Simulation summary

| Formula | Space group | Functional | Remark | Formation energy referenced to the P6222 phases of SiO2 and GeO2 [meV/atom] |
|---|---|---|---|---|
| orthorhombic Si2GeO6 | C222 | PBE | doubtful: the cell and its end members may not have kept one structure | 4.638 |